Calculated properties

SrSnO3 [R-3c]
functional: LDA
remark: doubtful: it includes the strain energy of another functional's geometry
formation energy: -2.57 eV/atom

MgPt4AgSb [P4/mmm]
functional: HSE06
formation energy: -0.55 eV/atom